[r2SCAN+rVV10] amorphous As11Te89 (remark: a learned potential made the glass; this method failed its lab check; its conductivities tend to be low): 600 K thermal conductivity by the Allen-Feldman (AF) method = 0.145 W m-1 K-1
[r2SCAN+rVV10] amorphous In-Al-O (cation ratio In:Al = 62:38) (remark: a learned potential made the glass; this method failed its lab check; its conductivities tend to be low): 600 K thermal conductivity by the Allen-Feldman (AF) method = 0.912 W m-1 K-1
[r2SCAN+rVV10] amorphous Hf-Ti-O (cation ratio Hf:Ti = 84:16) (remark: a learned potential made the glass; this method failed its lab check; its conductivities tend to be low): 600 K thermal conductivity by the Allen-Feldman (AF) method = 1.04 W m-1 K-1
[r2SCAN+rVV10] amorphous silicon boron aluminum oxide (B/(Si+B+Al) = 0.26, Al/(Si+B+Al) = 0.14) (remark: a learned potential made the glass; this method failed its lab check; its conductivities tend to be low): 600 K thermal conductivity by the Allen-Feldman (AF) method = 0.971 W m-1 K-1
[r2SCAN+rVV10] amorphous Si37Se63 (remark: a learned potential made the glass; this method failed its lab check; its conductivities tend to be low): 100 K thermal conductivity by the Allen-Feldman (AF) method = 0.135 W m-1 K-1, 150 K thermal conductivity by the Allen-Feldman (AF) method = 0.152 W m-1 K-1, 200 K thermal conductivity by the Allen-Feldman (AF) method = 0.162 W m-1 K-1, 250 K thermal conductivity by the Allen-Feldman (AF) method = 0.168 W m-1 K-1, 400 K thermal conductivity by the Allen-Feldman (AF) method = 0.177 W m-1 K-1, 500 K thermal conductivity by the Allen-Feldman (AF) method = 0.180 W m-1 K-1
[r2SCAN+rVV10] amorphous Se-Sb-S-Ge (20 at.% Sb, 16 at.% S and 14 at.% Ge, balance Se) (remark: a learned potential made the glass; this method failed its lab check; its conductivities tend to be low): 100 K thermal conductivity by the Allen-Feldman (AF) method = 0.136 W m-1 K-1, 150 K thermal conductivity by the Allen-Feldman (AF) method = 0.144 W m-1 K-1, 200 K thermal conductivity by the Allen-Feldman (AF) method = 0.148 W m-1 K-1, 250 K thermal conductivity by the Allen-Feldman (AF) method = 0.150 W m-1 K-1, 400 K thermal conductivity by the Allen-Feldman (AF) method = 0.152 W m-1 K-1, 500 K thermal conductivity by the Allen-Feldman (AF) method = 0.153 W m-1 K-1
[r2SCAN+rVV10] amorphous Te-As-Se (30 at.% As and 14 at.% Se, balance Te) (remark: a learned potential made the glass; this method failed its lab check; its conductivities tend to be low): 600 K thermal conductivity by the Allen-Feldman (AF) method = 0.136 W m-1 K-1
[r2SCAN+rVV10] amorphous Ge25Sb18S57 (remark: a learned potential made the glass; this method failed its lab check; its conductivities tend to be low): 600 K thermal conductivity by the Allen-Feldman (AF) method = 0.193 W m-1 K-1
[r2SCAN+rVV10] amorphous Sb24Te44Se32 (remark: a learned potential made the glass; this method failed its lab check; its conductivities tend to be low): 600 K thermal conductivity by the Allen-Feldman (AF) method = 0.154 W m-1 K-1
[r2SCAN+rVV10] amorphous S-Si-Ag (29 at.% Si and 8 at.% Ag, balance S) (remark: a learned potential made the glass; this method failed its lab check; its conductivities tend to be low): 100 K thermal conductivity by the Allen-Feldman (AF) method = 0.215 W m-1 K-1, 150 K thermal conductivity by the Allen-Feldman (AF) method = 0.254 W m-1 K-1, 200 K thermal conductivity by the Allen-Feldman (AF) method = 0.277 W m-1 K-1, 250 K thermal conductivity by the Allen-Feldman (AF) method = 0.292 W m-1 K-1, 400 K thermal conductivity by the Allen-Feldman (AF) method = 0.312 W m-1 K-1, 500 K thermal conductivity by the Allen-Feldman (AF) method = 0.318 W m-1 K-1
[r2SCAN+rVV10] amorphous hafnium aluminum lanthanum oxide (Al/(Hf+Al+La) = 0.33, La/(Hf+Al+La) = 0.3) (remark: a learned potential made the glass; this method failed its lab check; its conductivities tend to be low): 100 K thermal conductivity by the Allen-Feldman (AF) method = 0.376 W m-1 K-1, 150 K thermal conductivity by the Allen-Feldman (AF) method = 0.521 W m-1 K-1, 200 K thermal conductivity by the Allen-Feldman (AF) method = 0.629 W m-1 K-1, 250 K thermal conductivity by the Allen-Feldman (AF) method = 0.708 W m-1 K-1, 400 K thermal conductivity by the Allen-Feldman (AF) method = 0.836 W m-1 K-1, 500 K thermal conductivity by the Allen-Feldman (AF) method = 0.876 W m-1 K-1
[r2SCAN+rVV10] amorphous Si0.114B0.886:H (12 at.% H, 2.146 g/cc) (remark: a learned potential made the glass; this method failed its lab check; its conductivities tend to be low): 100 K thermal conductivity by the Allen-Feldman (AF) method = 0.376 W m-1 K-1, 150 K thermal conductivity by the Allen-Feldman (AF) method = 0.591 W m-1 K-1, 200 K thermal conductivity by the Allen-Feldman (AF) method = 0.757 W m-1 K-1, 250 K thermal conductivity by the Allen-Feldman (AF) method = 0.881 W m-1 K-1, 400 K thermal conductivity by the Allen-Feldman (AF) method = 1.09 W m-1 K-1, 500 K thermal conductivity by the Allen-Feldman (AF) method = 1.17 W m-1 K-1
[r2SCAN+rVV10] amorphous ZTO (Zn:Sn = 65:35) (remark: a learned potential made the glass; this method failed its lab check; its conductivities tend to be low): 100 K thermal conductivity by the Allen-Feldman (AF) method = 0.470 W m-1 K-1, 150 K thermal conductivity by the Allen-Feldman (AF) method = 0.610 W m-1 K-1, 200 K thermal conductivity by the Allen-Feldman (AF) method = 0.705 W m-1 K-1, 250 K thermal conductivity by the Allen-Feldman (AF) method = 0.771 W m-1 K-1, 400 K thermal conductivity by the Allen-Feldman (AF) method = 0.871 W m-1 K-1, 500 K thermal conductivity by the Allen-Feldman (AF) method = 0.901 W m-1 K-1
[r2SCAN+rVV10] amorphous Si46S40Te14 (remark: a learned potential made the glass; this method failed its lab check; its conductivities tend to be low): 600 K thermal conductivity by the Allen-Feldman (AF) method = 0.225 W m-1 K-1
[r2SCAN+rVV10] amorphous S-Te-Ge (26 at.% Te and 24 at.% Ge, balance S) (remark: a learned potential made the glass; this method failed its lab check; its conductivities tend to be low): 100 K thermal conductivity by the Allen-Feldman (AF) method = 0.124 W m-1 K-1, 150 K thermal conductivity by the Allen-Feldman (AF) method = 0.135 W m-1 K-1, 200 K thermal conductivity by the Allen-Feldman (AF) method = 0.141 W m-1 K-1, 250 K thermal conductivity by the Allen-Feldman (AF) method = 0.144 W m-1 K-1, 400 K thermal conductivity by the Allen-Feldman (AF) method = 0.149 W m-1 K-1, 500 K thermal conductivity by the Allen-Feldman (AF) method = 0.150 W m-1 K-1
[r2SCAN+rVV10] amorphous Te-Sb-Se-Ge (30 at.% Sb, 19 at.% Se and 17 at.% Ge, balance Te) (remark: a learned potential made the glass; this method failed its lab check; its conductivities tend to be low): 100 K thermal conductivity by the Allen-Feldman (AF) method = 0.153 W m-1 K-1, 150 K thermal conductivity by the Allen-Feldman (AF) method = 0.160 W m-1 K-1, 200 K thermal conductivity by the Allen-Feldman (AF) method = 0.163 W m-1 K-1, 250 K thermal conductivity by the Allen-Feldman (AF) method = 0.164 W m-1 K-1, 400 K thermal conductivity by the Allen-Feldman (AF) method = 0.165 W m-1 K-1, 500 K thermal conductivity by the Allen-Feldman (AF) method = 0.166 W m-1 K-1
[r2SCAN+rVV10] amorphous Al50Hf50 oxynitride with 50% N (remark: a learned potential made the glass; this method failed its lab check; its conductivities tend to be low): 100 K thermal conductivity by the Allen-Feldman (AF) method = 0.324 W m-1 K-1, 150 K thermal conductivity by the Allen-Feldman (AF) method = 0.466 W m-1 K-1, 200 K thermal conductivity by the Allen-Feldman (AF) method = 0.585 W m-1 K-1, 250 K thermal conductivity by the Allen-Feldman (AF) method = 0.677 W m-1 K-1, 400 K thermal conductivity by the Allen-Feldman (AF) method = 0.839 W m-1 K-1, 500 K thermal conductivity by the Allen-Feldman (AF) method = 0.892 W m-1 K-1
[r2SCAN+rVV10] amorphous lanthanum hafnium oxide (Hf/(La+Hf) = 0.38) (remark: a learned potential made the glass; this method failed its lab check; its conductivities tend to be low): 600 K thermal conductivity by the Allen-Feldman (AF) method = 0.830 W m-1 K-1
[r2SCAN+rVV10] amorphous Se-Si (22 at.% Si, balance Se) (remark: a learned potential made the glass; this method failed its lab check; its conductivities tend to be low): 600 K thermal conductivity by the Allen-Feldman (AF) method = 0.140 W m-1 K-1
[r2SCAN+rVV10] amorphous aluminum silicon yttrium oxide (Si/(Al+Si+Y) = 0.3, Y/(Al+Si+Y) = 0.25) (remark: a learned potential made the glass; this method failed its lab check; its conductivities tend to be low): 600 K thermal conductivity by the Allen-Feldman (AF) method = 1.12 W m-1 K-1
[r2SCAN+rVV10] amorphous S-Te-Ge (27 at.% Te and 25 at.% Ge, balance S) (remark: a learned potential made the glass; this method failed its lab check; its conductivities tend to be low): 100 K thermal conductivity by the Allen-Feldman (AF) method = 0.126 W m-1 K-1, 150 K thermal conductivity by the Allen-Feldman (AF) method = 0.138 W m-1 K-1, 200 K thermal conductivity by the Allen-Feldman (AF) method = 0.144 W m-1 K-1, 250 K thermal conductivity by the Allen-Feldman (AF) method = 0.147 W m-1 K-1, 400 K thermal conductivity by the Allen-Feldman (AF) method = 0.152 W m-1 K-1, 500 K thermal conductivity by the Allen-Feldman (AF) method = 0.153 W m-1 K-1
[r2SCAN+rVV10] amorphous tantalum strontium zirconium silicon oxide (Sr/(Ta+Sr+Zr+Si) = 0.18, Zr/(Ta+Sr+Zr+Si) = 0.18, Si/(Ta+Sr+Zr+Si) = 0.05) (remark: a learned potential made the glass; this method failed its lab check; its conductivities tend to be low): 600 K thermal conductivity by the Allen-Feldman (AF) method = 0.774 W m-1 K-1
[r2SCAN+rVV10] amorphous Ti74Hf19Ba7 oxide (remark: a learned potential made the glass; this method failed its lab check; its conductivities tend to be low): 100 K thermal conductivity by the Allen-Feldman (AF) method = 0.422 W m-1 K-1, 150 K thermal conductivity by the Allen-Feldman (AF) method = 0.621 W m-1 K-1, 200 K thermal conductivity by the Allen-Feldman (AF) method = 0.773 W m-1 K-1, 250 K thermal conductivity by the Allen-Feldman (AF) method = 0.884 W m-1 K-1, 400 K thermal conductivity by the Allen-Feldman (AF) method = 1.07 W m-1 K-1, 500 K thermal conductivity by the Allen-Feldman (AF) method = 1.13 W m-1 K-1
[r2SCAN+rVV10] amorphous Si:H (49 at.% H, 1.760 g/cc) (remark: a learned potential made the glass; this method failed its lab check; its conductivities tend to be low): 600 K thermal conductivity by the Allen-Feldman (AF) method = 0.498 W m-1 K-1